1. non-crystalline Sc2O3, one H2 molecule, at one cell's lowest site, centred 2.07 Å from the nearest atom of the undisturbed glass, closest contact H to O 1.84 Å, at rest: r2SCAN+rVV10 (remark: a learned potential made the glass; for the intact gas, which may also react with the glass) net charge of the molecule from Bader analysis -0.03 e, molecular bond distance d_mol 0.763 Å, Δr_max of the host atoms 0.17 Å, glass strain energy 0.07 eV